First-principles data

vdW-DF2 gives Zn(acac)2 on the bare copper (111) surface (0.67 intact molecules per nm²) (remark: the same calculation in r2SCAN+rVV10 missed its lab check) an E_ads (negative for stable adsorption) of -0.72 eV.

ωB97M-V//r²SCAN+rVV10 predicts that SiCl4 on hydroxylated bixbyite Y2O3(111) with 3.1 bridging OH per nm² (0.52 intact molecules per nm²) (remark: not checked against measurements; at best metastable, as a reacted form is lower in r2SCAN+rVV10) has an E_ads (negative for stable adsorption) of -2.11 eV.

HSE06-D3//r²SCAN+rVV10 gives GeBr4 on hydroxylated α-Al2O3(0001) with 15.3 bridging OH per nm² (0.73 intact molecules per nm²) (remark: not checked against measurements) an E_ads (negative for stable adsorption) of -0.74 eV.

optB88-vdW//rev-vdW-DF2 gives C6H6 adsorbed on the Ir(211) surface (remark: the same calculation in rev-vdW-DF2 missed its lab check) an adsorption energy (negative values indicate binding) of -2.47 eV and a formation energy (reference species: CH4(g), H2(g)) of 3.81 eV.

r²SCAN+rVV10 gives N2O on Si(100)-(2×1) bearing an OH–H pair on every dimer in the same-side (non-alternating) arrangement along the row (0.85 intact molecules per nm²) (remark: not checked against measurements; at best metastable, as a reacted form is lower in r2SCAN+rVV10) an E_ads (negative for stable adsorption) of -0.27 eV.

r²SCAN+rVV10//rev-vdW-DF2 gives AlF3 on the Al/Rh-terminated (110) surface of RhAl (remark: the same calculation in rev-vdW-DF2 missed its lab check) an adsorption energy (negative values indicate binding) of -2.29 eV and a formation energy w.r.t. Al(s) + HF(g) + H2(g) of -6.08 eV.

r²SCAN+rVV10 predicts that iPrOH adsorbed on bare monoclinic HfO2(-111) (0.76 intact molecules per nm²) has an E_ads (negative for stable adsorption) of -1.67 eV.

HSE06-D3//r²SCAN+rVV10 predicts that SiCl4 adsorbed on fluorinated MgO(111), with 13.1 bridging F per nm² (1.09 intact molecules per nm²) (remark: not checked against measurements) has an E_ads (negative for stable adsorption) of -0.55 eV.

rev-vdW-DF2 predicts that Al(CH3)ClI adsorbed on the Al-terminated Al3Ta(110) surface (remark: this method missed its lab check) has an adsorption energy (negative values indicate binding) of -2.10 eV and a ΔE_form, energy zero set by solid Al and CH4, HCl, HI and H2 gases of -3.51 eV.

HSE06-D3//r²SCAN+rVV10 gives adsorbed CH4 on the clean p(2×2)-reconstructed Si0.5Ge0.5(100) surface with buckled dimers (0.82 intact molecules per nm²) (remark: the same calculation in r2SCAN+rVV10 missed its lab check; one random arrangement of the alloy) an E_ads (negative for stable adsorption) of -0.23 eV.

r²SCAN+rVV10 gives Hf(NMe2)4 adsorbed on a free monolayer of h-BN (coverage 0.74 per nm², intact) (remark: not checked against measurements) an E_ads (negative for stable adsorption) of -0.65 eV.

r²SCAN+rVV10 gives SiH4 adsorbed at the bare (-111) face of monoclinic ZrO2 (0.75 intact molecules per nm²) (remark: not checked against measurements; at best metastable, as a reacted form is lower in r2SCAN+rVV10) an E_ads (negative for stable adsorption) of -0.70 eV.

r²SCAN+rVV10//rev-vdW-DF2 predicts that tmeda adsorbed on Co(0001) (tmeda: tetramethylethylenediamine) (remark: the same calculation in rev-vdW-DF2 missed its lab check) has an adsorption energy (negative values indicate binding) of -1.78 eV and a formation energy referenced to gas-phase CH4, NH3 and H2 of 4.70 eV.

RPBE//rev-vdW-DF2 gives SiH3Br adsorbed on Si-terminated t-MoSi2(112) (remark: the same calculation in rev-vdW-DF2 missed its lab check) an adsorption energy (negative values indicate binding) of 0.13 eV and a formation energy referenced to gas-phase SiH4, HBr and H2 of -0.55 eV.

ωB97M-V//r²SCAN+rVV10 gives HCl on clean β-Si3N4(0001) (0.67 intact molecules per nm²) (remark: not checked against measurements; the surface is metastable, as it has a lower form; at best metastable, as a reacted form is lower in r2SCAN+rVV10) an E_ads (negative for stable adsorption) of -0.74 eV.

rev-vdW-DF2 gives AlMe3 adsorbed on θ-TaN(0001), with a full layer of NH in the places of the next N (coverage 1.12 per nm², intact) (remark: not checked against measurements; an idealized termination; counts from the monomer, though the vapour can be largely dimers) an E_ads (negative for stable adsorption) of -0.67 eV.

rev-vdW-DF2//r²SCAN+rVV10 predicts that BiMe3 adsorbed on α-cristobalite SiO2(101) with 4.9 single silanols per nm² (0.61 intact molecules per nm²) (remark: the same calculation in r2SCAN+rVV10 missed its lab check) has an E_ads (negative for stable adsorption) of -0.40 eV.

optB88-vdW//rev-vdW-DF2 predicts that the Si-terminated C49-TiSi2(021) slab (cell edges a < c < b) with adsorbed Si3H8 (remark: the same calculation in rev-vdW-DF2 missed its lab check; an adsorbate has partly split) has an adsorption energy (negative values indicate binding) of -0.83 eV and a formation energy (reference species: SiH4(g), H2(g)) of -0.63 eV.

optB88-vdW//rev-vdW-DF2 gives Al(CH3)3 adsorbed on Al-terminated θ-CuAl2(001) precovered with 1.6 hfac per nm² (1.83 nm² cell, hfac: hexafluoroacetylacetonate) (remark: the same calculation in rev-vdW-DF2 missed its lab check on clean surfaces; the surface itself rearranges) an adsorption energy (negative values indicate binding) of -0.97 eV.

rev-vdW-DF2 predicts that CH3CH(CH3)CH3 adsorbed on Al-terminated RuAl(100) (remark: this method missed its lab check) has an adsorption energy (negative values indicate binding) of -0.37 eV and a formation energy (reference species: CH4(g), H2(g)) of 1.53 eV.

RPBE-D3//r²SCAN+rVV10 predicts that CO adsorbed on a bare amorphous InGaZnO4 slab (0.86 intact molecules per nm²) (remark: not checked against measurements; one small patch, and a learned potential made the glass; a bond of the surface opens) has an E_ads (negative for stable adsorption) of -0.90 eV.

rev-vdW-DF2 gives fluorine atom adsorbed on the clean (110) facet of RuO2 (coverage of 0.85 nm⁻²) (remark: the same calculation in r2SCAN+rVV10 missed its lab check) an E_ads (negative for stable adsorption) of -4.19 eV and an energy of adsorption from half an isolated F2 molecule of -3.01 eV.

ωB97M-V//r²SCAN+rVV10 predicts that thiophene adsorbed on 4H-SiC(0001), with one OH on each top Si atom (1.02 intact molecules per nm²) (remark: not checked against measurements; an idealized termination) has an E_ads (negative for stable adsorption) of -0.46 eV.

HSE06-D3//r²SCAN+rVV10 predicts that MeOH adsorbed on bare α-MoO3(010) (0.77 intact molecules per nm²) has an E_ads (negative for stable adsorption) of -0.30 eV.

RPBE//rev-vdW-DF2 predicts that atomic F on O-precovered Ru(0001) (7.9 O/nm²) (slab area 1.02 × 10⁻¹⁴ cm² per cell) (remark: the same calculation in rev-vdW-DF2 missed its lab check on clean surfaces) has an adsorption energy (negative values indicate binding) of -3.32 eV and a ΔE_ads relative to the clean surface (positive = weaker adsorption) of 0.41 eV.

r²SCAN+rVV10 gives HfCl4 adsorbed on GaAs(100)-(2×2), ending in As-S pairs (coverage 0.78 per nm², intact) (remark: not checked against measurements) an E_ads (negative for stable adsorption) of -0.89 eV.

vdW-DF2 predicts that SiH2(NMe2)2 adsorbed on bare CoSi2(111), ending in a Si-Co-Si trilayer (0.91 intact molecules per nm²) (remark: not checked against measurements; partly dissociated, with a bond stretched by over 18%) has an E_ads (negative for stable adsorption) of -0.79 eV.

rev-vdW-DF2 predicts that AlClI2 on the Al/Co-terminated (110) surface of CoAl (remark: this method missed its lab check; an adsorbate has partly split; some starts fell apart, so it may be short-lived) has an adsorption energy (negative values indicate binding) of -3.53 eV and a formation energy relative to Al(s), HCl(g), HI(g) and H2(g) of -6.33 eV.

rev-vdW-DF2 predicts that Si2H6 adsorbed on Mo(110) precovered with 10.7 Si per nm² (1.12 nm² cell) (remark: this method missed its lab check on clean surfaces) has an adsorption energy (negative values indicate binding) of -0.40 eV.

RPBE-D3//r²SCAN+rVV10 predicts that ZnEt2 adsorbed on a free monolayer of MoS2, with one top S in 16 missing (coverage 0.72 per nm², intact) (remark: not checked against measurements) has an E_ads (negative for stable adsorption) of -0.70 eV.

RPBE-D3//r²SCAN+rVV10 gives SiMe3(NMe2) adsorbed on a free monolayer of WSe2 (coverage 0.66 per nm², intact) (remark: not checked against measurements) an E_ads (negative for stable adsorption) of -0.65 eV.

optB88-vdW//rev-vdW-DF2 predicts that HCl adsorbed on the Si-terminated TaSi2(10-12) surface (remark: the same calculation in rev-vdW-DF2 missed its lab check) has an adsorption energy (negative values indicate binding) of -0.28 eV.